Computed values

We ran r²SCAN on La$_2$NiVO$_6$ (space group #148) (at a pressure of 1.5 GPa) and found that its volume is 11.7 Å3/atom.